Ir1 O12 Sr4 Ti3(110) slab (P4/m, No. 83), outermost layer Sr₄O₄, subsurface 2 O, from the bulk band edges | HSE06 | IP 3.39 eV
ordered BaHf₀.₂₅Ti₀.₇₅O₃(100) slab (I4mm, No. 107), outermost layer HfTi₃O₈, subsurface Ba₄O₄, from the bulk band edges | r2SCAN | IP 6.58 eV
Ba1 Fe1 N2(010) slab (Cmce, No. 64), outermost layer Fe, subsurface 2 N, from the bulk band edges | r2SCAN | IP 4.06 eV
F1 Mo1 Nb15 O40(101̄) slab (C2, No. 5), outermost layer O, subsurface Nb (out of NbO), O, O (out of NbO), Nb (out of NbO), O, O (out of NbO), O, Nb (out of NbO), O, O (out of NbO), O and Nb, from the bulk band edges | HSE06 | IP 7.31 eV
perovskite potassium trifluoronickelate(100) slab (Pm3̄m, No. 221), outermost layer KF, subsurface NiF₂, from the bulk band edges | r2SCAN+U | IP 6.00 eV
LaYSe3 (Pnma), (001) surface, ending in Y over Se, from the bulk band edges | r2SCAN+rVV10 | IP 4.83 eV
Co2 F2 O3 Te1(010) slab (Pnma, No. 62), outermost layer a half layer of TeO, subsurface O, from the bulk band edges | r2SCAN+U | IP 5.78 eV
CuAu-ordered InAlAs2 (P-4m2), (100) surface, ending in AlAs over InAs, from the bulk band edges | HSE06 | IP 5.50 eV
Li4 O5 U1(101) slab (I4/m, No. 87), outermost layer O, subsurface Li, O and U, from the bulk band edges | HSE06 | IP 6.41 eV
lithium rhenate(VII) (LiReO₄) (P1̄, No. 2), (011̄) surface plane, outermost layer O, subsurface 2 O, from the bulk band edges | HSE06 | IP 9.00 eV
In7 Se10(112̄0) slab (R32, No. 155), outermost layer 2 Se, subsurface 2 In, from the bulk band edges | HSE06 | IP 6.64 eV
Ba3 Ir1 La1 O6(011̄2) slab (R3̄c, No. 167), outermost layer a half layer of BaLa, subsurface O, from the bulk band edges | HSE06 (remark: The ionisation energy lies outside the usual range, so it may be wrong) | IP 1.51 eV
C₆H₆CdN₁₀O₂S(010) slab (P1̄, No. 2), outermost layer H, subsurface a half layer of H and O, from the bulk band edges | r2SCAN+rVV10 | IP 5.56 eV
WMoSe4 (P-6m2), (0001) surface, ending in Se over Mo, from the bulk band edges | r2SCAN+rVV10 | IP 5.08 eV
Ba2 Ca1 F2 O2(103) slab (I4/mmm, No. 139), outermost layer a half layer of O, subsurface F, from the bulk band edges | HSE06 | IP 4.60 eV
Ba3Cu2O5 (Immm), (001) surface, ending in BaO over CuO, from the bulk band edges | r2SCAN | IP 2.28 eV
Al1 Ga1 O4 Zn1(001) slab (Imma, No. 74), outermost layer a half layer of Zn, subsurface 2 O, from the bulk band edges | r2SCAN | IP 6.62 eV
Ag2GaAlTe4 (I-4), (110) surface, ending in Te over AgAl, from the bulk band edges | r2SCAN+rVV10 | IP 5.27 eV
potassium hexafluoroarsenate(V) (KAsF₆) (R3̄m, No. 166), (101̄1) surface plane, outermost layer a half layer of K, subsurface 2 F, from the bulk band edges | HSE06 | IP 9.30 eV
C₁₄H₁₈Cu₂N₂O₁₄(11̄0) slab (P1̄, No. 2), outermost layer O (out of CO), subsurface H (out of 3 H), a half layer of H, a half layer of O, a half layer of C, a half layer of O, a half layer of H, 2 H (out of 3 H), CO, C (out of CO) and C₂H₂, from the bulk band edges | HSE06 | IP 8.03 eV
C6H8Ag2N4O6S (P-1), (11-1) surface, ending in H (out of HO2) over CNO, 2 H, 2 O (out of HO2) and AgH, from the bulk band edges | r2SCAN+rVV10 | IP 5.99 eV
Ag1 As2 F12(21̄0) slab (P1̄, No. 2), outermost layer 2 F (out of Ag1 As2 F12), subsurface AgAs2F10 (out of Ag1 As2 F12) and Ag1 As2 F12, from the bulk band edges | HSE06 | IP 11.31 eV
cubic indium monophosphide(100) slab (F4̄3m, No. 216), outermost layer a half layer of In, subsurface P, from the bulk band edges | r2SCAN+rVV10 | IP 4.94 eV; vs observed: ionisation energy 5.65 eV ((100) face, cleaned and annealed surface, UV photoemission)
ordered Mg₀.₅Cd₀.₅Te(010) slab (Pmc2₁, No. 26), outermost layer CdTe, subsurface MgTe, from the bulk band edges | r2SCAN+rVV10 | IP 5.96 eV
K2MnF6 (P63mc), (11-20) surface, ending in 2 F over K2MnF2, from the bulk band edges | r2SCAN+U | IP 9.03 eV
ordered Hg₀.₂₅Zn₀.₇₅Se(010) slab (Pmn2₁, No. 31), outermost layer Zn₂Se₂, subsurface Se, from the bulk band edges | HSE06 | IP 6.17 eV
Ca2CoWO6 (P21/c), (001) surface, ending in 2 O over CoW, from the bulk band edges | HSE06 | IP 6.58 eV
In1 Mg2 N4 Sb1(010) slab (Pmn2₁, No. 31), outermost layer Mg₂N₂, subsurface InSbN, from the bulk band edges | r2SCAN | IP 5.28 eV
K1 Na1 Nb1 O5 Pr1(101) slab (P4/nmm, No. 129), outermost layer Na, subsurface 2 O, from the bulk band edges | HSE06 (remark: 4f levels left out) | IP 5.17 eV
α-dimagnesium diphosphate(010) slab (P2₁/c, No. 14), outermost layer Mg, subsurface Mg and 2 O, from the bulk band edges | r2SCAN | IP 6.69 eV
Sr7CaPt2O12 (R32), (10-11) surface, ending in O over 2 Sr, from the bulk band edges | r2SCAN | IP 2.97 eV
ordered Ga₀.₇₅Al₀.₂₅N(110) slab (P4̄3m, No. 215), outermost layer GaAlN₂, subsurface Ga₂N₂, from the bulk band edges | r2SCAN | IP 6.11 eV